CICl$_{2}$F$_{3}$ [Cmce] by r²SCAN+rVV10 -> C-site V$_{zz}$ -1.75 ×10²¹ V/m², asymmetry parameter η of the C EFG tensor 0.01, I-site V$_{zz}$ -148 ×10²¹ V/m², asymmetry parameter η of the I EFG tensor 0.52, size of the I NMR quadrupolar coupling C$_{Q}$ 2459 MHz, highest-frequency I NQR line 704 MHz
HfTi$_{2}$Mo [P4/mmm] by r2SCAN -> Hf-site V$_{zz}$ -9.11 ×10²¹ V/m², asymmetry parameter η of the Hf EFG tensor 0.00, size of the Hf NMR quadrupolar coupling C$_{Q}$ 743 MHz, highest-frequency Hf NQR line 159 MHz, Ti-site V$_{zz}$ 1.70 ×10²¹ V/m², asymmetry parameter η of the Ti EFG tensor 0.00
Ba$_{4}$AuI$_{2}$Br [P2/m] by r²SCAN+rVV10 -> Br-site V$_{zz}$ -3.04 ×10²¹ V/m², asymmetry parameter η of the Br EFG tensor 0.19, size of the Br NMR quadrupolar coupling C$_{Q}$ 22.7 MHz, highest-frequency Br NQR line 11.4 MHz
YFe$_{2}$Al$_{2}$B [P4/mmm] by r2SCAN -> Y-site V$_{zz}$ -3.58 ×10²¹ V/m², asymmetry parameter η of the Y EFG tensor 0.14, Fe-site V$_{zz}$ -4.14 ×10²¹ V/m², asymmetry parameter η of the Fe EFG tensor 0.68, Al-site V$_{zz}$ -0.77 ×10²¹ V/m², asymmetry parameter η of the Al EFG tensor 0.02
LaAuSi [Immm] by r2SCAN -> La-site V$_{zz}$ 4.28 ×10²¹ V/m², asymmetry parameter η of the La EFG tensor 0.43, size of the La NMR quadrupolar coupling C$_{Q}$ 21.3 MHz, highest-frequency La NQR line 4.48 MHz, Si-site V$_{zz}$ 1.19 ×10²¹ V/m², asymmetry parameter η of the Si EFG tensor 0.65
BaMnPoO$_{6}$ [P312] by r2SCAN -> Ba-site V$_{zz}$ -12.5 ×10²¹ V/m², asymmetry parameter η of the Ba EFG tensor 0.00, size of the Ba NMR quadrupolar coupling C$_{Q}$ 71.2 MHz, highest-frequency Ba NQR line 35.6 MHz, Mn-site V$_{zz}$ 0.50 ×10²¹ V/m², asymmetry parameter η of the Mn EFG tensor 0.13
itsiite (Ba$_{2}$CaSi$_{4}$B$_{2}$O$_{14}$) by r2SCAN -> Ba-site V$_{zz}$ -9.19 ×10²¹ V/m², asymmetry parameter η of the Ba EFG tensor 0.49, size of the Ba NMR quadrupolar coupling C$_{Q}$ 52.5 MHz, highest-frequency Ba NQR line 27.3 MHz, Ca-site V$_{zz}$ -3.40 ×10²¹ V/m², asymmetry parameter η of the Ca EFG tensor 0.10
Rb2WBr2Cl4 [I4/mmm] by r²SCAN+U+rVV10 -> Rb-site V$_{zz}$ 1.75 ×10²¹ V/m², asymmetry parameter η of the Rb EFG tensor 0.00, size of the Rb NMR quadrupolar coupling C$_{Q}$ 5.63 MHz, highest-frequency Rb NQR line 2.82 MHz, W-site V$_{zz}$ -21.3 ×10²¹ V/m², asymmetry parameter η of the W EFG tensor 0.00